| compound | symmetry | method | remark | ħ²ω_p² (Drude, E ∥ a) [eV²] | squared Drude plasma frequency (ħω_p)² along c [eV²] |
|---|---|---|---|---|---|
| Ni₂In₃ | P-3m1, trigonal | r2SCAN+SOC | not checked against measurements | 30.4 | 18.4 |